## elpasolite Cs2F6NaSc [Fm-3m], missing F atom (V_F)
hybrid DFT (HSE06) results
(1+/0) level relative to the valence band maximum: 6.94 eV
(1+/0) level's depth below the conduction band minimum: 2.50 eV
(0/1-) level relative to the valence band maximum: 8.72 eV
(0/1-) level's depth below the conduction band minimum: 0.72 eV

## FNa5O16Pr4Si4 [I-4], self-trapped hole (STH)
DFT (r2SCAN) results
energy gain upon self-trapping: 1.01 eV
height of the level above the top of the valence band: 2.59 eV
lattice deformation energy: 1.58 eV
hopping activation energy E_a: 0.07 eV